Calculated properties

Task: estimate the transition-state theory on optB88-vdW//r²SCAN+rVV10 result for the reaction C8H11O2Si* + H* → C6H6 + C2H6O2Si* at a full inhibitor layer of trimethoxy(phenyl)silane (bound by SiPh(OMe)3 + H* → SiC8H11O2* + CH4O; 2.5 per nm²) on a-HfO$_{2}$ with an OH site density of 6.7 sites/nm² (A = 1.19 nm² per cell) (remark: r2SCAN+rVV10 missed its lab check on layers' densities and losses; one patch of a glass that a learned potential made; other bonds change too; with estimated vibrations).
Answer: log10 of the forward rate constant in s⁻¹ at 250 °C -4.0

Task: estimate the transition-state theory on r²SCAN+rVV10 result for bis(ethylcyclopentadienyl)ruthenium adsorbed on a full inhibitor layer of aniline (bound by aniline + OH* → C6H6N* + H2O; 2.7 per nm²), less one molecule per cell, on amorphous MoO$_{3}$ with an OH density of 4.1 nm⁻², as a model of native Mo oxide (1.46 nm² periodic slab, gas held at 10 Pa) (remark: not checked against measurements; one patch of a glass that a learned potential made; with estimated vibrations).
Answer: log10 of the equilibrium site occupancy (fraction of sites) by the intact molecule at 250 °C, neglecting reactions -5.9

Q: What does transition-state theory on r²SCAN+rVV10 give for the reaction Ru(EtCp)2 → C14H17Ru* + H* (by C-H scission; Ru(EtCp)2 = bis(ethylcyclopentadienyl)ruthenium) at a full inhibitor layer of 1,3-diisopropylimidazol-2-ylidene (bound by IiPr → C9H15N2* + ½ H2; 1.9 per nm²), less one molecule per cell, on bare (0001) face of ruthenium (1.57 nm² periodic slab, gas held at 10 Pa) (remark: not checked against measurements; with estimated vibrations)?
A: The Arrhenius activation energy of the reaction from the adsorbed state at 250 °C is 0.05 eV, the log10 of the pre-exponential factor for the reaction from the adsorbed state in s⁻¹ at 250 °C is 13.1, the log10 k$_{fwd}$ (k$_{fwd}$ in s⁻¹, adsorbed reactant) at 250 °C is 12.6, the log10(k_−1/s⁻¹) for the reverse step at 250 °C is 3.8 and the log10 of the reaction probability at 250 °C is 0.0.

Task: estimate the transition-state theory on HSE06-D3(BJ)//r²SCAN+rVV10 result for the reaction [C6H5O]* + MoCl5 → Cl* + [C6H5O]MoCl4 at a full inhibitor layer of phenol (bound by phenol + OH* → C6H5O* + H2O; 4.1 per nm²) on a-SiO$_{2}$ with an OH site density of 4.1 sites/nm² (1.45 nm² periodic slab, gas held at 10 Pa) (remark: not checked against measurements; one patch of a glass that a learned potential made; the slab has a lower form; with estimated vibrations).
Answer: log10 of the net rate per site in s⁻¹ at 250 °C, for this reaction in the absence of competing ones -21.3, log10 of the net rate per site in s⁻¹ at 400 °C, for this reaction in the absence of competing ones -16.7 and log10 of the net rate per site in s⁻¹ at 550 °C, for this reaction in the absence of competing ones -13.7

Task: estimate the transition-state theory on HSE06-D3(BJ)//r²SCAN+rVV10 result for the reaction O-H* + ZnEt2 → O-ZnEt* + C2H6 (ZnEt2 = diethylzinc) at a full inhibitor layer of (dimethylamino)trimethylsilane (bound by SiMe3(NMe2) + H* → SiC3H9* + C2H7N; 2.7 per nm²), less one molecule per cell, on a-Al$_{2}$O$_{3}$ with an OH site density of 7.2 sites/nm² (1.11 nm² periodic slab, gas held at 10 Pa) (remark: not checked against measurements; one patch of a glass that a learned potential made; the slab has a lower form; with estimated vibrations).
Answer: log10 of the net rate per site in s⁻¹ at 150 °C, for this reaction in the absence of competing ones 4.4, log10 of the net rate per site in s⁻¹ at 250 °C, for this reaction in the absence of competing ones 4.3 and log10 of the net rate per site in s⁻¹ at 350 °C, for this reaction in the absence of competing ones 4.2

Task: estimate the r²SCAN+rVV10 result for bis(ethylcyclopentadienyl)ruthenium adsorbed on Si$_{0.5}$Ge$_{0.5}$(100)-(2×1) slab with one H adsorbed on each atom of the surface dimers (A = 1.22 nm² per cell) (remark: one random arrangement of the alloy).
Answer: d$_{min}$(H_mol–H_surf) 2.23 Å

Q: What does transition-state theory on optB88-vdW//r²SCAN+rVV10 give for the reaction [C6H5N]H* + Ta(NMe2)5 → [C6H5N]Ta(NMe2)4* + HNMe2 (Ta(NMe2)5 = pentakis(dimethylamido)tantalum) at a full inhibitor layer of aniline (bound by aniline → C6H6N* + ½ H2; 2.7 per nm²) on bare (110) face of tungsten (1.48 nm² periodic slab, gas held at 10 Pa) (remark: not checked against measurements; with estimated vibrations)?
A: The Arrhenius activation energy of the reaction from the adsorbed state at 250 °C is 1.70 eV, the log10 k$_{fwd}$ (k$_{fwd}$ in s⁻¹, adsorbed reactant) at 250 °C is -6.7, the log10(k_−1/s⁻¹) for the reverse step at 250 °C is 7.3, the decadic logarithm of the rate constant for release of the gaseous product from the surface in s⁻¹ at 250 °C is 12.7 and the log10 of the reaction probability at 250 °C is -15.7.

Q: What does transition-state theory on rev-vdW-DF2//r²SCAN+rVV10 give for Mo(CO)6 adsorbed on a full inhibitor layer of butanal (bound by butanal → C4H7O* + ½ H2; 5.6 per nm²) on clean (100)-oriented TiN surface (1.78 nm² periodic slab, gas held at 10 Pa) (remark: not checked against measurements; with estimated vibrations)?
A: The log10 of the equilibrium site occupancy (fraction of sites) by the intact molecule at 250 °C, neglecting reactions is -9.1.

Q: What does transition-state theory on rev-vdW-DF2//r²SCAN+rVV10 give for MoF6 adsorbed on a full inhibitor layer of (dimethylamino)trimethylsilane (bound by SiMe3(NMe2) → SiC5H14N* + ½ H2; 2.0 per nm²) on bare Mo(110) (1.54 nm² cell) (remark: not checked against measurements; with estimated vibrations)?
A: The activation energy of non-dissociative desorption at 400 °C (Arrhenius) is 1.89 eV, the lg(k$_{des}$/s⁻¹), molecular desorption, T = 250 °C is -2.1, the lg(k$_{des}$/s⁻¹), molecular desorption, T = 400 °C is 2.0 and the lg(k$_{des}$/s⁻¹), molecular desorption, T = 550 °C is 4.6.

Q: What does RPBE//r²SCAN+rVV10 give for the reaction O-H* + Ti(NMe2)4 → O-Ti(NMe2)3* + HNMe2 (Ti(NMe2)4 = tetrakis(dimethylamido)titanium) on disordered RuO2 layer on Ru(0001), with 3.8 OH per nm² (a model of ruthenium's native oxide) (1.57 nm² cell) (remark: not checked against measurements; its electronic state is in doubt; one patch of a glass that a learned potential made)?
A: The reaction energy with the products still adsorbed, referenced to the separated reactants is -0.13 eV, the ΔE, separated reactants → separated products is -0.46 eV and the by-product desorption energy is -0.33 eV.

Task: estimate the transition-state theory on rev-vdW-DF2//r²SCAN+rVV10 result for the reaction Ru(C6H6)(chd) → Ru(C6H6)* + chd (Ru(C6H6)(chd) = (benzene)(1,3-cyclohexadiene)ruthenium) on β-Si$_{3}$N$_{4}$(0001) with 6.0 OH/nm² and 6.0 NH/nm² (1.50 nm² periodic slab, gas held at 10 Pa) (remark: this method missed its lab check on sticking probabilities; a higher saddle may lie on the way; a lower path may exist; a structure isn't fully relaxed; the saddle covers only part of the step; the saddle may be that of another motion; the slab has a lower form; with estimated vibrations).
Answer: log10 of the net rate per site in s⁻¹ at 150 °C, for this reaction in the absence of competing ones -38.3, log10 of the net rate per site in s⁻¹ at 250 °C, for this reaction in the absence of competing ones -31.3, log10 of the net rate per site in s⁻¹ at 350 °C, for this reaction in the absence of competing ones -26.5 and log10 of the net rate per site in s⁻¹ at 450 °C, for this reaction in the absence of competing ones -23.1

Task: estimate the optB88-vdW//r²SCAN+rVV10 result for the reaction Hf(NEtMe)4 → Hf(NEtMe)3* + NEtMe* (opening one of the surface's Si-Si bonds; Hf(NEtMe)4 = tetrakis(ethylmethylamido)hafnium) on Si(100)-(2×1):Cl with one Cl per dimer atom (A = 1.18 nm² per cell) (remark: not checked against measurements).
Answer: reaction energy with the products still adsorbed, referenced to the separated reactants 1.02 eV

Task: estimate the optB88-vdW//r²SCAN+rVV10 result for the reaction [C5H14NSi]* + Hf(NMe2)4 → NMe2* + [C5H14NSi]Hf(NMe2)3* (Hf(NMe2)4 = tetrakis(dimethylamido)hafnium) at a full inhibitor layer of (dimethylamino)trimethylsilane (bound by SiMe3(NMe2) → SiC5H14N* + ½ H2; 2.0 per nm²) on bare (111) face of rhodium (A = 0.99 nm² per cell) (remark: not checked against measurements; from a constrained structure, not a true saddle; its electronic state is in doubt; r2SCAN+rVV10's magnetism here may be an artefact).
Answer: transition-state energy relative to the separated reactants 2.81 eV and activation barrier from the adsorbed state 4.07 eV

Q: What does r²SCAN+rVV10 give for the reaction Ir(MeCp)(chd) → C12H14Ir* + H* (by C-H scission; Ir(MeCp)(chd) = (1,3-cyclohexadiene)(methylcyclopentadienyl)iridium) on bare (111) face of copper (A = 0.88 nm² per cell)?
A: The Bader net atomic charge of the reacting Cu at the saddle point is 0.18 e, the Bader net atomic charge of the reacting C at the saddle point is -0.29 e and the Bader net atomic charge of the reacting H at the saddle point is -0.08 e.

Q: What does optB88-vdW//r²SCAN+rVV10 give for tetrakis(dimethylamido)hafnium adsorbed on clean distorted cubic-phase TaN(100) (A = 1.54 nm² per cell) (remark: not checked against measurements; a structure isn't fully relaxed; includes a rearrangement of the surface; its electronic state is in doubt; the ideal slab's distortion is peculiar to this cell)?
A: The adsorption energy of the intact molecule, negative when bound is -3.75 eV.

Q: What does HSE06-D3(BJ)//r²SCAN+rVV10 give for the reaction Ru(chd)(CO)3 → C9H7O3Ru* + H* (by C-H scission; Ru(chd)(CO)3 = tricarbonyl(1,3-cyclohexadiene)ruthenium) on model native oxide of W: a-WO$_{3}$, 4.1 OH nm⁻² (A = 1.46 nm² per cell) (remark: not checked against measurements; one patch of a glass that a learned potential made; the product isn't quite the equation's)?
A: The reaction energy with the products still adsorbed, referenced to the separated reactants is 0.47 eV.